DFT results

[DFT-r2SCAN] HfTi2C3 (Immm, no. 71): average net Bader charge per Hf atom = 2.03 e, average net Bader charge per Ti atom = 1.80 e, average net Bader charge per C atom = -1.88 e
[DFT-r2SCAN] Ca2AgGaN (P21/m, no. 11): average net Bader charge per Ca atom = 1.35 e, average net Bader charge per Ag atom = -0.97 e, average net Bader charge per Ga atom = 0.15 e, average net Bader charge per N atom = -1.88 e
[DFT-r2SCAN] Pt7SnSi2 (I4/mmm, no. 139): average net Bader charge per Pt atom = -0.65 e, average net Bader charge per Sn atom = 1.21 e, average net Bader charge per Si atom = 1.67 e
[DFT-r2SCAN] Ca3ZnGa (Cmcm, no. 63): average net Bader charge per Ca atom = 1.21 e, average net Bader charge per Zn atom = -1.64 e, average net Bader charge per Ga atom = -2.00 e